When an O atom (bonded to 2 In and 2 Ga; 3.36 Å from the defect) at an O vacancy (charge 0; the missing O was bonded to 3 In and 1 Zn; nearest metals Zn at 1.6 Å, In at 2.0 Å, In at 2.3 Å, In at 2.5 Å and Zn at 3.0 Å) in InGaZnO$_{4}$ (amorphous) is calculated with HSE06 on r2SCAN geometries (remark: such values missed their lab check; a learned potential made the glass), the ¹⁷O C_Q is 2.81 MHz.